Calculated properties

## vacuum-separated HfO2 (001) slab containing 6 cation layers and constructed from the monoclinic structure (space group P21/c), 26 Å² surface cell, 3 H2O added to each of the top and bottom faces
r²SCAN+rVV10 results
remark: not checked against measurements; some molecules are loosely bound and turn easily; sensitive to the arrangement of H
absolute vacuum-level difference between the two surfaces: 0.00 eV
ionisation potential shift relative to the clean slab (measured from the bulk valence band maximum, averaged over the two faces): -0.77 eV

## a free-standing (100) film of 6 cation layers cut from antipolar orthorhombic (Pbca) ZrO2, indexed on a 10.1 × 5.3 × 5.1 Å cell, with 2 HF taken up on each face per 27 Å² cell
PBEsol on r²SCAN+rVV10 geometries results
remark: not checked against measurements; sensitive to the arrangement of H
absolute vacuum-level difference between the two surfaces: 0.00 eV